formula  space group  case  theory  remark  result  expt.
AlFeMnMoV(11-20) surface  R3m, No. 160  t_film = 6.1 Å  DFT (r2SCAN)  -  electronic density of states near the Fermi level (within about 0.2 eV) 0.915 states/eV per atom  -
Ba3ScRu2O9  P-3m1  K substituting for Ba (site 1 of 2), 1 in 6  OFR2  doubtful: it includes the strain energy of another functional's geometry  energy of substitution 2.90 eV  -
CdTe(001) surface  Pbca, No. 61  t_film = 8.0 Å  DFT (PBEsol)  -  ionisation energy 5.49 eV  CdTe (F-43m): ionisation energy 5.8 eV
SnInAu  P42/mmc, No. 131  Ge on the Sn site, with 12.5% germanium  v2-sregTM  -  electronic density of states near the Fermi level (within about 0.4 eV) 0.364 states/eV per atom  -
In2Ag2MgSr(11-20) surface  P-3m1, No. 164  t_film = 9.4 Å  WC  -  workfunction 3.39 eV  -
Sn6Ir5Mn  P-31m, No. 162  middle pair  MS2  doubtful: it includes the strain energy of another functional's geometry  pairwise interaction energy ΔE_int (positive = repulsive) -0.276 eV  -
Zr4Zn3Al  P4/mmm  -  DFT-LDA  -  calculated bandgap 0.00 eV  -
HfAg2RbCsSe4  P2, No. 3  neutral vacant Ag site (site 2 of 2), 36-site supercell  DFT (r2SCAN)  -  average outward relaxation of the first-neighbor shell around the defect 0.029 angstrom; maximum host-atom displacement 0.118 angstrom  -